- Ti₅Ge₃ (P6₃/mcm, no. 193), copper on the germanium site (CuGe), 1/12 substitution: r2SCAN+rVV10 electronic density of states near the Fermi level (within about 0.4 eV) 0.684 states/eV per atom
- ZnSc₃Ca₃S₈ (R3̄m, no. 166): LDA electronic density of states near the Fermi level (within about 0.4 eV) 0.249 states/eV per atom
- Mo₆VNb (P4/mmm, no. 123), tantalum on the niobium site (Ta_Nb), 1/4 substitution: LDA electronic density of states near the Fermi level (within about 0.4 eV) 0.557 states/eV per atom
- Ni₂ScSi (P6₃/mmc, no. 194), neutral interstitial silicon (Siᵢ), cell size N_atoms = 32: PBEsol electronic density of states near the Fermi level (within about 0.4 eV) 0.495 states/eV per atom
- Au₃Pd₂La₂ (C2/m, no. 12), neutral boron at an interstitial site (Bᵢ), cell size N_atoms = 28: r2SCAN electronic density of states near the Fermi level (within about 0.4 eV) 0.488 states/eV per atom
- CeIrIn5 (P4/mmm): r2SCAN electronic density of states near the Fermi level (within about 0.4 eV) 0.536 states/eV per atom, spin polarization near the Fermi level 30.93 %, largest local spin magnetic moment μ_spin 0.890 μB
- Ni₄Pd₄Co (I4/mmm, no. 139): PBEsol electronic density of states near the Fermi level (within about 0.4 eV) 1.355 states/eV per atom, spin polarization near the Fermi level -66.83 %, largest local spin magnetic moment μ_spin 2.050 μB
- CuPtCoTi (Pmmm, no. 47), gold on the platinum site (AuPt), 1/8 substitution: r2SCAN-L electronic density of states near the Fermi level (within about 0.4 eV) 0.600 states/eV per atom
- Ni₆BSi₂ (P31m, no. 157), gallium on the silicon site (GaSi), 1/6 substitution: optPBE-vdW electronic density of states near the Fermi level (within about 0.4 eV) 0.551 states/eV per atom
- β-ZrSi, tin on the silicon site (SnSi), 1/12 substitution: r2SCAN-L electronic density of states near the Fermi level (within about 0.4 eV) 0.364 states/eV per atom
- Nb₂Ti₃Ge₃ (P6₃/mcm, no. 193), neutral niobium-on-germanium antisite defect (NbGe), cell size N_atoms = 32: HSE06 electronic density of states near the Fermi level (within about 0.4 eV) 0.505 states/eV per atom
- Sc4Ir2Au (R-3m), Mg substituting for Sc (11-fold site), 1 in 16: r2SCAN electronic density of states near the Fermi level (within about 0.4 eV) 0.532 states/eV per atom
- A15 PtV₃, zirconium on the vanadium site (Zr_V), 1/24 substitution: PBEsol electronic density of states near the Fermi level (within about 0.4 eV) 1.204 states/eV per atom
- Hf₆CN (P3̄1c, no. 163): rSCAN electronic density of states near the Fermi level (within about 0.4 eV) 0.672 states/eV per atom
- C15 Cr₂Ti, antimony on the chromium site (SbCr), 1/16 substitution: PBEsol electronic density of states near the Fermi level (within about 0.4 eV) 0.804 states/eV per atom
- Ge₂Si₇C (R3m, no. 160), neutral vacancy on the silicon sublattice (VSi) (site 5 of 7), cell size N_atoms = 30: r2SCAN-L electronic density of states near the Fermi level (within about 0.4 eV) 0.255 states/eV per atom
- TiZr₂Hf₂Se₁₀ (P3m1, no. 156), neutral vacancy on the zirconium sublattice (VZr) (site 1 of 2), cell size N_atoms = 45: rVV10 electronic density of states near the Fermi level (within about 0.4 eV) 0.387 states/eV per atom
- AuAg2In (I-4m2), Cd substituting for In, 1 in 8: HSE06 electronic density of states near the Fermi level (within about 0.4 eV) 0.276 states/eV per atom
- InBi4Te7 (P-3m1): HISS electronic density of states near the Fermi level (within about 0.4 eV) 0.189 states/eV per atom
- Al₅Co₄Ir (Cmmm, no. 65): PBEsol electronic density of states near the Fermi level (within about 0.4 eV) 0.454 states/eV per atom
- ZnEu (P4/mmm, no. 123): r2SCAN electronic density of states near the Fermi level (within about 0.4 eV) 1.971 states/eV per atom, largest local spin magnetic moment μ_spin 6.901 μB
- Zr₂Hf₃S₈Te₂ (P3̄m1, no. 164): HISS electronic density of states near the Fermi level (within about 0.4 eV) 0.155 states/eV per atom
- Y₅Ge₃C (P6₃/mcm, no. 193): SCAN+rVV10 electronic density of states near the Fermi level (within about 0.4 eV) 0.490 states/eV per atom
- NiAl (I41/amd), neutral Al vacancy, 36-atom cell: SOGGA electronic density of states near the Fermi level (within about 0.4 eV) 0.387 states/eV per atom